Computed values

At the DLPNO-CCSD(T)/CBS//B3LYP-D4 plus ωB97M-V/SMD solvation with no outer waters and a literature proton hydration energy level, the deprotonation of aqueous [MoO2(H3SiO4)(OH)(H2O)2] to give [MoO3(H3SiO4)]⁻, 2 H2O and H⁺ (ligand, in any protonation state: silicate) (remark: the same calculation in ωB97M-V/SMD missed its lab check; the method's mean absolute error on like measurements is 4.4 log units) shows a pK_a at 25 °C of -2.2.